First-principles data

crystal, system, method, remark, result
SiF₃/Ir(111) adsorption system, -, rev-vdW-DF2, this method missed its lab check, "formation energy E_f with respect to gaseous HF, SiH₄ and H₂ -5.14 eV"
O₂ interstitial in melt-quenched amorphous InGaZnO₄ (quench rate: 3 K/ps), "site beside a cavity, triplet O₂ when q = 0, no metal–O bond at either end, n-type limit with EF at the CBM, vs. O₂ gas", HSE, "a learned potential made the glass; not checked against measurements, and a related check on crystals missed; without dispersion; one site in one model", "E_form, charge state 0 1.14 eV"
near-interface H interstitial in Si₄O₅N₂/Si(001), "0.5 Å into the Si from interface 2, bonded to 1 N at charge +1, bonded to 1 Si at charge -1, Fermi level at the VBM of Si, against H2 molecules", HSE, one site in one model; not checked against measurements, E_form(q = 0) 1.25 eV; E_form(q = -1) 1.95 eV
N adatom on the Rh(111) surface with an initial C areal density of 4.0 nm⁻², lateral cell area: 1.01 nm², optB88-vdW//rev-vdW-DF2, the same calculation in rev-vdW-DF2 missed its lab check on clean surfaces, ΔEf [NH₃(g)/H₂(g) reference] 0.83 eV; change in adsorption energy relative to the clean surface (positive = weaker binding) 0.46 eV
"near-interfacial V_O in an amorphous Al₂O₃/In₃GaZn₂O₈ bilayer, both layers amorphous", "interface 2, depth 1.4 Å into a-Al₂O₃, first shell of 3 Al, Fermi energy at the a-In₃GaZn₂O₈ VBM, molecular O₂ as reference", HSE, one site in one model; includes a wider rearrangement of the stack; not converged with the cell's size; not checked against measurements, E_form(q = +1) 3.75 eV
SiH2Cl adsorbed on Co/Si-terminated CoSi(100), -, r2SCAN+rVV10//rev-vdW-DF2, the same calculation in rev-vdW-DF2 missed its lab check; the slab's lower magnetic state isn't used, "formation energy E_f with respect to gaseous SiH₄, HCl and H₂ -2.54 eV"
Ta(C2H5)Br4 adsorbed on Al-terminated Al3Ta(110), -, r2SCAN+rVV10//rev-vdW-DF2, the same calculation in rev-vdW-DF2 missed its lab check, "reaction energy to form it from solid tantalum and gaseous HBr, CH₄ and H₂ -4.05 eV"
CCH₂CH₂CCCHCHC/Ru(0001) adsorption system, -, r2SCAN+rVV10//rev-vdW-DF2, the same calculation in rev-vdW-DF2 missed its lab check, ΔEf [CH₄(g)/H₂(g) reference] 7.43 eV
SiHCl₂ coadsorbed with a pre-existing acetylacetonate adlayer (1.9 acac per nm²) on a Ni/Si-terminated NiSi(111) slab, "1.54 nm² cell, acac: acetylacetonate", RPBE//rev-vdW-DF2, the same calculation in rev-vdW-DF2 missed its lab check on clean surfaces, "formation energy E_f with respect to gaseous HCl, SiH₄ and H₂ -1.49 eV"
CH₃C(CH₂)(CH₃)N on Si-terminated h-MoSi₂(101̄1), -, RPBE//rev-vdW-DF2, the same calculation in rev-vdW-DF2 missed its lab check, "formation energy E_f with respect to gaseous CH₄, NH₃ and H₂ 4.25 eV"
Cl occupying the oxygen site in amorphous 2:1:2 In-Ga-Zn oxide, "fourfold O site in the pristine host with Ga at 1.82 Å and In at 2.17, 2.27 and 2.31 Å, EF = EC, ½Cl₂ and ½O₂ as references", DD-PBE0, a learned potential made the glass; not checked against measurements; one site in one model, "E_form, charge state +1 2.80 eV; E_form, charge state -1 4.20 eV"
SiI/Mo(110) adsorption system, -, r2SCAN+rVV10//rev-vdW-DF2, the same calculation in rev-vdW-DF2 missed its lab check, "formation energy E_f with respect to gaseous SiH₄, HI and H₂ -2.68 eV"
"Mo₂N(001) slab (β phase, Mo/N termination) with Mo(NH₂)Br₂ adsorbed", -, optB88-vdW//rev-vdW-DF2, "the same calculation in rev-vdW-DF2 missed its lab check; some starts fell apart, so it may be short-lived", "reaction energy to form it from solid molybdenum and gaseous HBr, NH₃ and H₂ -4.18 eV"
interstitial O in amorphous In-Ga-Zn oxide (In:Ga:Zn = 3:2:1), "at a site where it rests at charge 0 as a peroxide ion, with O bonded to In at 2.13 Å, In at 2.27 Å, and O bonded to In at 2.23 Å, In at 2.25 Å, In at 2.34 Å, Fermi level at the conduction band minimum, against ½O2", HISS, "a learned potential made the glass; not checked against measurements, and a related check on crystals missed; one site in one model", "E_form, charge state 0 1.04 eV; E_form, charge state -2 -1.83 eV"
CN adsorbed on the Si/Ti-terminated Ti₅Si₃(0001) surface, -, optB88-vdW//rev-vdW-DF2, the same calculation in rev-vdW-DF2 missed its lab check; the program warned about an electronic state, "formation energy E_f with respect to gaseous CH₄, NH₃ and H₂ 0.23 eV"
Al(Me-amd)(CH3) adsorbed on Co(0001), "Me-amd: N,N'-dimethylacetamidinate", r2SCAN+rVV10//rev-vdW-DF2, the same calculation in rev-vdW-DF2 missed its lab check, "reaction energy to form it from solid aluminum and gaseous CH₄, NH₃ and H₂ 2.75 eV"
"CH₃CNCH adsorption on Ni-terminated δ-Ni₂Si(100), axes ordered b < a < c", -, rev-vdW-DF2, this method missed its lab check, "formation energy E_f with respect to gaseous CH₄, NH₃ and H₂ 3.91 eV"
F occupying the oxygen site in amorphous 1:1:4 In-Ga-Zn oxide, "O position with first-shell Ga at 1.85, 1.85 Å and Zn at 1.92 Å in the undefected host, EF at the CB minimum, (1/2)F₂ and (1/2)O₂ as energy references", HSE, "a learned potential made the glass; not checked against measurements; one site in one model; the ion has left its site, so it's more like an interstitial near a neutral vacancy; includes a lasting rearrangement of the glass", "E_form, charge state -1 0.73 eV"
Hf(HCl)(NH)Cl₂ adsorbed on the Hf/N-terminated HfN(100) surface, -, rev-vdW-DF2, this method missed its lab check, "reaction energy to form it from solid hafnium and gaseous HCl, NH₃ and H₂ -6.32 eV"
SiBrN(CH₃)₂ on the Si-terminated (110) surface of Mo₃Si, -, rev-vdW-DF2, this method missed its lab check, "E_form relative to CH₄, NH₃, SiH₄, HBr and H₂ gases -0.90 eV"
interstitial H near the interface of Al2O3 on 4H-SiC(0001), "5.2 Å into the 4H-SiC from interface 1, the Si face, (0001), of 4H-SiC against Al2O3, bonded to 1 C + 1 Si at charge +1, bonded to 4 Si at charge -1, Fermi level at the VBM of 4H-SiC, against H2 molecules", HISS, one site in one model; not checked against measurements, E_form(q = +1) 0.35 eV; E_form(q = 0) 3.27 eV; E_form(q = -1) 4.65 eV
CHCHCHCHCCH adsorbed on the N/Ti-terminated TiN(100) surface, -, RPBE//rev-vdW-DF2, the same calculation in rev-vdW-DF2 missed its lab check, ΔEf [CH₄(g)/H₂(g) reference] 10.51 eV
Ga vacancy near the interface of Al2O3 on GaN(0001), "0.8 Å into the GaN from interface 1, the Ga face, (0001), of GaN against Al2O3, at a site bonded to 3 N + 1 O, Fermi level at the VBM of GaN, against α-Ga", r²SCAN, one site in one model; a broken-symmetry spin state; not checked against measurements, E_form(q = 0) 7.23 eV
Ti(CH₂) on the Al-terminated (110) surface of Al₃Ti, -, optB88-vdW//rev-vdW-DF2, the same calculation in rev-vdW-DF2 missed its lab check; the program warned about an electronic state, formation energy referenced to solid Ti and gas-phase CH₄ and H₂ 1.00 eV